DFT results

DFT-PBEsol predicts that CaTeF6 in C2/m has an E_f of -2.71 eV atom⁻¹.
mBEEF predicts that intermetallic Mn2Pt3Al in P4mm (remark: doubtful: it includes the strain energy of another functional's geometry) has an E_f of -0.65 eV atom⁻¹.
DFT (LDA) gives In5AlP4Bi2 in P3m1 (remark: doubtful: it includes the strain energy of another functional's geometry) an E_f of -0.10 eV atom⁻¹.
DFT (LDA) predicts that MoVS2Se2 in P-6m2 (remark: doubtful: it includes the strain energy of another functional's geometry) has an E_f of -0.88 eV atom⁻¹.
hybrid DFT (HSE06) predicts that CdHg3STe3 in Pmm2 (remark: doubtful: it includes the strain energy of another functional's geometry) has an E_f of -0.34 eV atom⁻¹.
DFT-PBEsol predicts that MgGeTeO6 in P312 has an E_f of -1.75 eV atom⁻¹.
DFT-PBEsol predicts that NaTiTa2O6 in Fm-3m has an E_f of -2.36 eV atom⁻¹.
TPSS predicts that intermetallic Sr2Au6Pb in Fm-3m (remark: doubtful: it includes the strain energy of another functional's geometry) has an E_f of -0.36 eV atom⁻¹.
DFT (r2SCAN) predicts that Sc5Pt4Si in P4/mmm has an E_f of -1.15 eV atom⁻¹.
DFT-PBEsol predicts that the indium nickel arsenide In2Ni3As in R-3m has an E_f of -0.16 eV atom⁻¹.
DFT (r2SCAN) gives 4H-silicon carbide (P63mc (form 2) before relaxation) an E_f of -0.36 eV atom⁻¹. In the lab, SiC (P63mc) shows a formation enthalpy of -66.6 kJ/mol (4H).
hybrid DFT (HSE06) predicts that the hafnium niobium tungsten silicide HfNbW2Si2 in Amm2 has an E_f of -0.14 eV atom⁻¹.
PET-OMAD-S (machine-learned potential) predicts that Cd3STe2 in P3m1 has an E_f of -0.42 eV atom⁻¹.
TPSS gives the ytterbium ruthenium boride YbRu3B2 in P6/mmm an E_f of -0.32 eV atom⁻¹.
DFT-PBEsol predicts that the potassium rubidium iodide KRb3I4 in Cmmm has an E_f of -1.63 eV atom⁻¹.
DFT-PBEsol gives Cu4Al in I4/m an E_f of -0.16 eV atom⁻¹.
DFT (r2SCAN) predicts that Ca2InSbO6 in R3 has an E_f of -2.46 eV atom⁻¹.
DFT-PBEsol predicts that Cu5Al4 in I4/mmm has an E_f of -0.16 eV atom⁻¹.
DFT-PBEsol gives Ba2SiGeTe6 in P-1 (P-1-ordered, unlike-pair fraction 100%) an E_f of -0.69 eV atom⁻¹.
DFT (r2SCAN) gives Zn3Cd3Se5Te in C2/m an E_f of -0.51 eV atom⁻¹.
DFT (LDA) predicts that Zr4PbC2Se in P-6m2 (remark: doubtful: it includes the strain energy of another functional's geometry) has an E_f of -1.07 eV atom⁻¹.
DFT-PBEsol predicts that AgGa2S3I in Cm has an E_f of -0.58 eV atom⁻¹.
DFT (r2SCAN) gives Ru3Ir in Immm an E_f of 0.49 eV atom⁻¹.
MACE-MPA-0 (machine-learned potential) gives intermetallic PtNi2CuRu4 in P4mm an E_f of 0.21 eV atom⁻¹.
MS2 predicts that SnHf2S5Te in P3m1 (remark: doubtful: it includes the strain energy of another functional's geometry) has an E_f of -0.90 eV atom⁻¹.
rMS-RPBEl predicts that intermetallic TaPtCoZn in F-43m (remark: not the ground state) has an E_f of -0.44 eV atom⁻¹.
DFT-PBEsol predicts that intermetallic Ni2Co7 in Immm has an E_f of 0.01 eV atom⁻¹.
vdW-DF-C09 gives Sr2Al3GaSe8 in Pm (remark: doubtful: it includes the strain energy of another functional's geometry) an E_f of -1.29 eV atom⁻¹.
DFT-PBEsol gives the titanium hafnium carbide Ti3HfC3 in Cmcm an E_f of -0.83 eV atom⁻¹.
r²SCAN+rVV10 gives intermetallic Ru2PtNiAl4 in P4mm an E_f of -0.81 eV atom⁻¹.
r²SCAN+D3(BJ) predicts that Ca2NiO3Br in P4/nmm has an E_f of -2.34 eV atom⁻¹.
PET-MAD-S 1.6 (machine-learned potential) predicts that TaRh in R-3m has an E_f of -0.29 eV atom⁻¹.